First-principles data

1. tetragonal NiCuAl2 (No. 123), +1% biaxial strain in the (100) plane, other dimensions held: GGA-PBE electronic density of states near the Fermi level (within about 0.2 eV) 0.230 states/eV per atom, mean Fermi velocity ⟨vF⟩ 9.199 10⁵ m/s, E_strained − E_unstrained 2.267 meV atom⁻¹, average in-plane normal stress (+ tensile, − compressive) 2.840 GPa
2. tetragonal Ti3Hf2C2N3 (No. 139), +2.4% biaxial strain in the (001) plane: optB86b-vdW electronic density of states near the Fermi level (within about 0.2 eV) 0.373 states/eV per atom, E_strained − E_unstrained 20.80 meV atom⁻¹, average in-plane normal stress (+ tensile, − compressive) 12.63 GPa